{"formula": "GaSeO", "sg": "P1, No. 1", "xc": "DFT-PBEsol", "remark": "doubtful: the k-mesh, or the interpolation on it, may be too coarse", "lowest optical-branch frequency at the BZ center (negative for an imaginary mode) [1/cm]": 43.26}
{"formula": "NiCoSe₃", "sg": "Cmc2₁, No. 36", "xc": "PET-OMat-S (machine-learned potential)", "lowest optical-branch frequency at the BZ center (negative for an imaginary mode) [1/cm]": 60.43}
{"formula": "TaZrSe₂", "sg": "P6₃/mmc, No. 194", "xc": "DFT-PBEsol", "lowest optical-branch frequency at the BZ center (negative for an imaginary mode) [1/cm]": 11.15}
{"formula": "ScBiTe", "sg": "P4/nmm, No. 129", "xc": "hybrid DFT (HSE06)", "lowest optical-branch frequency at the BZ center (negative for an imaginary mode) [1/cm]": 39.08}
{"formula": "BeMg₆Te₇", "sg": "R3, No. 146", "xc": "PET-OMAD-S (machine-learned potential)", "lowest optical-branch frequency at the BZ center (negative for an imaginary mode) [1/cm]": 48.74}
{"formula": "Mo₄Co₃Ni₃", "sg": "P3m1, No. 156", "xc": "MACE-MPA-0 (machine-learned potential)", "lowest optical-branch frequency at the BZ center (negative for an imaginary mode) [1/cm]": -36.93}
{"formula": "C₆H₉FO₄", "sg": "P2₁2₁2₁, No. 19", "case": "at 2 GPa", "xc": "r2SCAN+D3(BJ)", "lowest optical-branch frequency at the BZ center (negative for an imaginary mode) [1/cm]": 51.91}
{"formula": "C15 ScAl2", "sg": "Fd-3m", "xc": "DFT-PBEsol", "lowest optical-branch frequency at the BZ center (negative for an imaginary mode) [1/cm]": 159.6}